First-principles data

1. Ba2LaO6Ru (No. 148), Na on the Ba site, 1 in 6: DFT-r2SCAN (remark: not the ground state; doubtful: a label or description may not fit the structure that was computed) average bond length at the dopant site (9 nearest neighbors) 2.879 Å